Computed values

With RPBE//rev-vdW-DF2, we obtain for the reaction cyclo[CCCHCHCHCH]* + O* → cyclo[CCCCHCHCH]* + OH* on Rh(100) (remark: not checked against measurements) a reaction energy for separately adsorbed reactants and products of 1.06 eV.
Calculations on the reaction Zr(CH3O)(MeCp)2(CH3)* + H* → Zr(CH3O)(MeCp)2* + CH4* on Al-terminated D023-ZrAl3(110) with RPBE//rev-vdW-DF2 (remark: this method puts whole depositions too far uphill) yield a reaction energy for separately adsorbed reactants and products of -1.03 eV.